First-principles data

monoclinic BaZnOSe (Pm)
functional: GGA-PBE
E_form: -1.66 eV per atom